Calculations on Hf2NiAgF11 (No. 12) with PBE+U yield an atomic volume of 14.9 Å³ per atom.

With PET-OMat-S (machine-learned potential), we obtain for Ag2LiNaTe2 (No. 164) a lowest q = 0 optical phonon frequency ν_opt (minus sign if imaginary) of 26.94 cm⁻¹.

Calculations on NbP (No. 187) (-1.5% (0001) biaxial strain) with DFT (PBEsol) yield a D(E) averaged from about 0.2 eV below to about 0.2 eV above EF of 0.212 states/eV per atom, an average band velocity magnitude at EF of 3.178 10⁵ m/s, a strain-induced change in total energy of 6.686 meV/atom and a half-trace of the in-plane stress tensor (compression negative) of -4.468 GPa.

With WC, we obtain for SnHfBa4O8 (No. 12) (remark: doubtful) a reciprocal of the direction-averaged inverse hole effective mass of 1.732 m_e.

Calculations on ordered TiSi0.5Ge0.5 (No. 12) with DFT (PBEsol) (remark: without LO-TO splitting) yield an ω_max(Γ) of 351 cm⁻¹.

Calculations on MgZnTe2 (Cm) (Cm order with 54% unlike pairs) with DFT (PBE) yield a ΔEf of -0.66 eV atom⁻¹.

With DFT (PBEsol), we obtain for Fe4O3F5 (No. 38) (-1.5% uniaxial deformation along [010]) (remark: doubtful) a D(E) averaged from about 0.4 eV below to about 0.4 eV above EF of 0.392 states/eV per atom and an electron spin polarization in an energy window around EF of -6.62 %.

Calculations on a 2D sheet of In2PbTe4 with hybrid DFT (HSE06) yield a calculated band-gap energy of 0.34 eV.

With DFT (LDA), we obtain for TaRuBa2O6 (No. 123) (+2.4% (001) biaxial strain) a D(E) averaged from about 0.2 eV below to about 0.2 eV above EF of 0.347 states/eV per atom, an electron spin polarization in an energy window around EF of -25.41 % and a maximum site-projected spin moment of 0.770 μ_B.

With DFT (r2SCAN), we obtain for Ge3HfTi2O9 (No. 99) a conduction-band effective mass of 0.66 m_e.

With DFT (PBEsol), we obtain for Sr3WO6 (R-3) an atomic volume of 15.8 Å³ per atom.

Calculations on AgCo (No. 156) (-1.5% (0001) biaxial strain) with DFT (r2SCAN) yield a D(E) averaged from about 0.2 eV below to about 0.2 eV above EF of 0.472 states/eV per atom, an average band velocity magnitude at EF of 5.820 10⁵ m/s, an electron spin polarization in an energy window around EF of -44.70 % and a maximum site-projected spin moment of 1.907 μ_B.